Computed values

BLYP run on Mn3ZnC (space group No. 221), biaxial ε∥ = -1.2%, (110) plane finished: net magnetic moment = 1.41 μB per atom [experiment: unstrained Mn3ZnC (perovskite, Pm-3m): saturation moment per atom 0.948 μB (printed per Mn atom)]